Calculated properties

When interstitial Li in monoclinic HfO2 (space group P21/c) (charge 0, spin 1/2, about C1 symmetry, nucleus: Hf with 7 O at 2.05 to 2.26 Å, 5.62 Å from the atom with the most spin) is calculated with PBEsol on HSE06 geometries (remark: hardly checked against measurements for such a metal; this charge is never the stable one; the orbital term is left out, and may be large; the isotropic part lacks core polarization), the A_iso(¹⁷⁷Hf) is 17.4 MHz and the ¹⁷⁷Hf dipolar HFC A_dip (A∥ = A_iso + 2A_dip) is -0.53 MHz. When a pair made of an O vacancy defect and a substitutional Al impurity at the Hf site in ordered Hf0.5Zr0.5O2 (space group Pc) (polar orthorhombic phase, Hf and Zr in alternate (001) planes, charge +2, spin 1/2, on the O site with 2 Hf and 2 Zr at a mean 2.19 Å, about C1 symmetry, nucleus: Hf with 7 O at 2.05 to 2.29 Å, 3.75 Å from the atom with the most spin) is calculated with PBEsol on HSE06 geometries (remark: the isotropic part lacks core polarization), the A_iso(¹⁷⁷Hf) is -7.96 MHz and the ¹⁷⁷Hf dipolar HFC A_dip (A∥ = A_iso + 2A_dip) is 0.27 MHz. We ran PBEsol on HSE06 geometries on a vacancy of Hf in HfSiO4 (space group I41/amd) (charge +1, spin 1/2, about C1 symmetry, nucleus: Hf with 8 O at 2.09 to 2.28 Å, 4.56 Å from the atom with the most spin) (remark: the state is in doubt; the isotropic part lacks core polarization) and found that its A_iso(¹⁷⁷Hf) is -1.54 MHz and its ¹⁷⁷Hf dipolar HFC A_dip (A∥ = A_iso + 2A_dip) is 0.06 MHz.